Computed values

At the PET-OMat-S (machine-learned potential) level, Mo3ReS8 in No. 25 (remark: doubtful: it includes the strain energy of another functional's geometry) shows an E_f of -0.73 eV/atom.
According to PBE+D2, B6P5N in P31m has a calculated minimum direct band gap of 1.270 eV.
According to PET-MAD-S 1.6 (machine-learned potential), a sheet of NbMoTe4 has a mean in-plane stiffness (2D Young's modulus) of 52.91 N/m.
At the DFT-PBE level, Mg2LaTe3F in No. 187 shows a harmonic mean of the directional hole effective masses of 0.435 m0.
According to DFT-PBE, RuIrNiCu in Pmm2 (-1.5% uniaxial strain along [100]) (remark: doubtful) has a σ (uniaxial, tension positive) of -5.644 GPa.
According to DFT-r2SCAN, Sr2OCl2 in No. 65 (P = 3 GPa) has a unit-cell parameter a of 4.956 Å, a length of lattice vector b of 13.34 Å, a unit cell dimension c of 3.423 Å, a crystallographic density D_x of 3.846 g/cm3, a ⟨d_NN⟩ of 2.659 Å and a shortest O nearest-neighbour distance of 2.382 Å.
According to r2SCAN+D3(BJ), GaSb in No. 119 has an atomic volume of 22.9 Å³ per atom.
According to DFT-r2SCAN, LiCr2Te2O10 in C2/m has a largest atomic spin magnetic moment of 2.600 Bohr magnetons.
According to DFT-PBE, Ge3Si7 in R3m has an electron band mass of 0.28 m0.
At the PBE+D3(BJ) level, 1T-PtSe2 in P-3m1 (+1.6% biaxial strain in the (0001) plane) shows a lowest Γ-point phonon frequency excluding acoustic modes (imaginary reported as negative) of 154.8 cm^-1.
According to PET-OMat-S (machine-learned potential), Hf2C in No. 166 has a lowest Γ-point phonon frequency excluding acoustic modes (imaginary reported as negative) of 126.2 cm^-1.
According to PET-OMat-S (machine-learned potential), ScVAs2 in No. 166 ((0001)-plane biaxial strain: -0.8%) has a strain energy E_s of 0.872 meV atom⁻¹ and an average in-plane normal stress (+ tensile, − compressive) of -1.030 GPa.